Calculated properties

| Crystal | Space group | Case | Method | Remark | Result |
|---|---|---|---|---|---|
| Zn4SeS3 | P-43m | Ba on Zn's site, an ordered alloy | r²SCAN | - | Bader charge of the Ba atom (defect charge 0) 1.43 e |
| α-cristobalite SiO2(101) with 4.9 × 10¹⁴ F atoms per cm² | - | ligand transfer F* + SiHCl(CH3)2 → H* + SiFCl(CH3)2, which hands H to a top Si atom (originally bonded to 3 O and 1 F), cell area 1.63 nm² | r2SCAN+rVV10 | - | Bader charge of the reacting F atom at the transition state -0.90 e; Bader charge of the reacting H atom at the transition state -0.74 e |
| WNi4 | I4/m | - | RPBE + Boltzmann transport | the same calculation in r2SCAN missed its lab check | electron mean free path at 295 K, as ρλ over the phonon-limited resistivity (along a) 4.19 nm; electron mean free path at 295 K, as ρλ over the phonon-limited resistivity (along c) 4.37 nm; current-weighted electron mean free path at 295 K (along a) 4.79 nm; current-weighted electron mean free path at 295 K (along c) 4.88 nm |
| Nb4N3 | I4/mmm, no. 139 | interstitial molybdenum diffusion | r²SCAN | - | Bader charge of Mo (in the lowest state) -0.05 e; magnetic moment of Mo (in the lowest state) 0 μB; relaxation volume (in the lowest state) 18.5 Å³; shortest Mo-N distance (in the lowest state) 2.28 Å; shortest Mo-Nb distance (in the lowest state) 2.34 Å |
| cyclic fragment cyclo[CH(SiCl3)CHCHCHCH] adsorbed at the Mo/Si-terminated (110) facet of tetragonal MoSi2 | - | - | rev-vdW-DF2 | some starts fell apart, so it may be short-lived | zero-point energy change on adsorption 0.01 eV; net Bader charge on the adsorbate -1.47 e; work function change on adsorption (one adsorbate per 1.25 nm²) 0.21 eV; highest harmonic wavenumber of the adsorbate 3081 cm-1 |
| [WCl5(H2O)] in water | - | spin-1/2 octahedral complex | B3LYP-D4/C-PCM with no outer waters | - | highest harmonic wavenumber 3773 cm-1 |
| monoclinic (P21/c) ZrO2 with Mg on 6.25% of the cation sites and W on 6.25% of the cation sites | - | stress-free, one quasi-random Zr28Mg2W2O64 cell | DFT-LDA | not checked against measurements | shortest edge of the pseudocubic cell 5.066 Å; middle edge of the pseudocubic cell 5.156 Å; longest edge of the pseudocubic cell 5.220 Å |
| surface reaction CCH2CHCCCHCHC_ads → CCH2CHCC_ads + CHCHC_ads over Ir(100) | - | - | rev-vdW-DF2 | not checked against measurements | reaction energy (each species adsorbed separately) 0.36 eV |
| amorphous In-Zn oxide (In:Zn = 2:1) | - | O atom (bonded to 2 In and 2 Zn; 3.91 Å from the defect) at interstitial H (charge +1; as a hydroxyl; nearest metals In at 2.6 Å, In at 2.7 Å, In at 3.0 Å, In at 3.1 Å and In at 3.1 Å) | LAK on r2SCAN geometries | such values missed their lab check; a learned potential made the glass; includes a lasting rearrangement of the glass | quadrupole coupling C_Q of ¹⁷O -2.86 MHz |
| elementary step CH3CHCHCH2* + * → CH2CHCHCH2* + H* on Rh(100) | - | - | rev-vdW-DF2 | - | C-H distance in the transition state (breaking bond) 1.36 Å; magnitude of the transition state's imaginary frequency (rigid slab) 479 cm-1; net Bader charge on the adsorbate in the transition state -0.09 e; zero-point correction to the forward barrier -0.12 eV |
| Ta(NtBu)(NEt2)3 adsorbed on a free monolayer of WS2 | - | molecular adsorption, coverage 0.72 nm⁻² | r2SCAN+rVV10 | - | shortest nonbonded distance from adsorbate H to surface S 2.72 Å |
| ruthenium | P6_3/mmc, no. 194 | cleavage along a (0001) plane doped with Rh at Ru sites, Rh coverage 3.95 atoms nm⁻² or 1 per 4 primitive 1×1 cells, no net cell charge, cleavage through a 2.13 Å interlayer gap | PBEsol on rescaled r2SCAN geometries | not checked against measurements | change in the rigid work of separation per Rh atom (from the pure crystal's) -0.41 eV; peak traction (in rigid separation, estimated at r2SCAN's peak opening) 40.8 GPa; relative change in the peak traction (from the pure crystal's, estimated at r2SCAN's peak opening) -3.0 % |